Calculated properties

[r²SCAN with semicore states] amorphous oxide of Ga and Zn in the atomic ratio 5:1, O atom (bonded to 3 Ga at 1.86 to 1.99 Å), defect-free, quenched sample 6 (remark: such values missed their lab check; a learned potential made the glass): ¹⁷O quadrupole coupling constant (C_Q) = 6.19 MHz
[LAK on r²SCAN geometries] amorphous In-Ga-Zn-O (In:Ga:Zn = 1:1:2), O atom (bonded to 2 Ga and 1 Zn at 1.89 to 1.93 Å), defect-free, quenched sample 8 (remark: such values missed their lab check; a learned potential made the glass): ¹⁷O quadrupole coupling constant (C_Q) = 3.20 MHz
[r²SCAN with semicore states] amorphous In-Ga-Zn-O (In:Ga:Zn = 1:3:6), O atom (bonded to 2 In and 1 Ga at 1.81 to 2.14 Å), defect-free, quenched sample 8 (remark: such values missed their lab check; a learned potential made the glass): ¹⁷O quadrupole coupling constant (C_Q) = 3.94 MHz
[HSE06 on r²SCAN geometries] amorphous Ga-Zn oxide (Ga:Zn = 1:5), O atom (bonded to 2 Ga and 2 Zn; to 2 Ga and 1 Zn without the defect; 3.85 Å from the defect) at an O vacancy with one H 2.3 Å away (charge -1; as H on metal; the missing O was bonded to 2 Ga and 1 Zn; the metals nearest to the vacant site are Ga at 1.6 Å, Ga at 1.8 Å, Zn at 2.5 Å, Zn at 2.9 Å and Zn at 3.3 Å) (remark: such values missed their lab check; a learned potential made the glass; metals trap two of the electrons, and in HSE06 such forms are almost never as stable as charge +1; the sign means little, as η is near 1): ¹⁷O quadrupole coupling constant (C_Q) = -4.75 MHz
[LAK on r²SCAN geometries] amorphous In-Ga oxide (In:Ga = 1:5), O atom (bonded to 3 Ga; 2.79 Å from the defect) at an O vacancy holding one H (charge -1; as H on metal; the missing O was bonded to 1 In and 2 Ga; nearest metals Ga at 1.4 Å, Ga at 1.6 Å, In at 2.4 Å, Ga at 2.8 Å and Ga at 3.4 Å) (remark: such values missed their lab check; a learned potential made the glass; metals trap two of the electrons, and in HSE06 such forms are almost never as stable as charge +1): ¹⁷O quadrupole coupling constant (C_Q) = 5.34 MHz
[r2SCAN meta-GGA] amorphous In-Ga-Zn-O (In:Ga:Zn = 3:2:1), O atom (bonded to 2 In and 1 Ga; 3.40 Å from the defect) at interstitial H (charge -1; as a hydroxyl; nearest metals Ga at 2.3 Å, Ga at 2.6 Å, Zn at 2.6 Å, Ga at 2.7 Å and In at 2.9 Å) (remark: such values missed their lab check; a learned potential made the glass; it may ionize in a larger cell; metals trap two of the electrons, and in HSE06 such forms are almost never as stable as charge +1): ¹⁷O quadrupole coupling constant (C_Q) = 3.79 MHz, EFG asymmetry parameter η = 0.46
[r2SCAN meta-GGA] amorphous In-Ga oxide (In:Ga = 1:2), O atom (bonded to 1 In and 2 Ga; 2.91 Å from the defect) at interstitial H (charge -1; as a hydroxyl; nearest metals Ga at 2.5 Å, Ga at 2.6 Å, In at 2.8 Å, In at 3.0 Å and In at 3.1 Å) (remark: such values missed their lab check; a learned potential made the glass; metals trap two of the electrons, and in HSE06 such forms are almost never as stable as charge +1; includes a lasting rearrangement of the glass): ¹⁷O quadrupole coupling constant (C_Q) = 5.56 MHz, EFG asymmetry parameter η = 0.80
[LAK on r²SCAN geometries] amorphous oxide of Ga and Zn in the atomic ratio 2:1, O atom (bonded to 2 Ga and 1 Zn at 1.82 to 1.90 Å), defect-free, quenched sample 8 (remark: such values missed their lab check; a learned potential made the glass): ¹⁷O quadrupole coupling constant (C_Q) = 5.13 MHz
[LAK on r²SCAN geometries] amorphous In-Ga-Zn oxide (In:Ga:Zn = 4:1:1), O atom (bonded to 1 In, 1 Ga and 1 Zn; 3.75 Å from the defect) at an O vacancy (charge 0; the missing O was bonded to 2 In, 1 Ga and 1 Zn; nearest metals Zn at 1.7 Å, Ga at 1.7 Å, In at 2.4 Å, In at 2.4 Å and Ga at 3.3 Å) (remark: such values missed their lab check; a learned potential made the glass): ¹⁷O quadrupole coupling constant (C_Q) = 4.69 MHz
[r²SCAN with semicore states] amorphous oxide of In and Zn in the atomic ratio 1:2, O atom (bonded to 2 In and 1 Zn at 2.02 to 2.18 Å), defect-free, quenched sample 5 (remark: such values missed their lab check; a learned potential made the glass): ¹⁷O quadrupole coupling constant (C_Q) = 1.85 MHz
[r2SCAN meta-GGA] amorphous oxide of Ga and Zn in the atomic ratio 1:2, O atom (bonded to 3 Ga; 2.47 Å from the defect) at an O vacancy with one H 3.8 Å away (charge -1; as H on metal; the missing O was bonded to 2 Ga and 1 Zn; the metals nearest to the vacant site are Zn at 1.7 Å, Ga at 1.8 Å, Zn at 2.1 Å, Zn at 2.4 Å and Zn at 2.8 Å) (remark: such values missed their lab check; a learned potential made the glass; metals trap two of the electrons, and in HSE06 such forms are almost never as stable as charge +1): ¹⁷O quadrupole coupling constant (C_Q) = 6.20 MHz, EFG asymmetry parameter η = 0.09
[r2SCAN meta-GGA] amorphous In-Ga-Zn-O (In:Ga:Zn = 1:2:1), O atom (bonded to 3 Ga; 2.76 Å from the defect) at an O vacancy holding one H (charge +1; as H on metal; the missing O was bonded to 2 Ga and 1 Zn; nearest metals Ga at 1.6 Å, Zn at 2.6 Å, Ga at 2.7 Å, Ga at 2.9 Å and Ga at 3.1 Å) (remark: such values missed their lab check; a learned potential made the glass): ¹⁷O quadrupole coupling constant (C_Q) = 5.84 MHz, EFG asymmetry parameter η = 0.07